DFT results

An As-for-Se substitution (next to 3 Ta) in MoTaSe4 (P-6m2, #187) (substituted fraction x = 1/16) was studied in PBE, where its density of states within about 0.4 eV of the Fermi energy equals 0.378 states/eV per atom. A sheet of GeS was studied in r2SCAN, where its calculated largest E_g near the Fermi energy equals 2.065 eV and its calculated energy gap between occupied and unoccupied states equals 2.065 eV. An ultrathin sheet of 6R-TaS2 (R3m, #160) (2-layer) was studied in PBE, where its density of states within about 0.2 eV of the Fermi energy equals 0.598 states/eV per atom. Within r2SCAN, the (001) surface of rock-salt PbTe (Fm-3m) (12.9 Å film) (remark: doubtful: it includes the strain energy of another functional's geometry) is found to have an E_surf of 0.20 J/m2.